With PBE+D3(BJ), we obtain for ordered W0.75Mo0.25Te1.75Se0.25 [Pm, monoclinic] an average spacing between neighboring layers of 13.35 angstrom. With rev-vdW-DF2, we obtain for SnPbO2 [P21/m, monoclinic] an average spacing between neighboring layers of 4.975 angstrom. With PBE+D3(BJ), we obtain for a 2D sheet of beryllium chloride (BeCl2) [P-3m1, trigonal] (number of layers: 3) (remark: doubtful) an average spacing between neighboring layers of 5.757 angstrom. With rev-vdW-DF2, we obtain for GeBiSbTe4 [P21/m, monoclinic] an average spacing between neighboring layers of 13.77 angstrom. Calculations on ordered BiBr1.5I1.5 [Cm, monoclinic] with PBE+D3(BJ) yield an average spacing between neighboring layers of 6.768 angstrom. Calculations on MoW2S6 [Cm, monoclinic] with r2SCAN+D3(BJ) yield an average spacing between neighboring layers of 6.168 angstrom. With r2SCAN+D3(BJ), we obtain for ordered HfS0.5Se1.5 [Pm, monoclinic] an average spacing between neighboring layers of 6.139 angstrom. With r2SCAN+D3(BJ), we obtain for Hf3ZrSe8 [C2/m] an average spacing between neighboring layers of 6.192 angstrom. Calculations on BiSbTe3 [P21/m] with PBE+D3(BJ) yield an average spacing between neighboring layers of 9.995 angstrom. Calculations on Ti2S3Se [Cm] with PBE+D3(BJ) yield an average spacing between neighboring layers of 5.840 angstrom. With PBE+D3(BJ), we obtain for InGaSe2 [Cm] an average spacing between neighboring layers of 8.128 angstrom. Calculations on AsPS3 [P21/c, monoclinic] with PBE+D3(BJ) yield an average spacing between neighboring layers of 4.699 angstrom. With PBE+D3(BJ), we obtain for NbWS2Se2 [Cm] an average spacing between neighboring layers of 6.071 angstrom.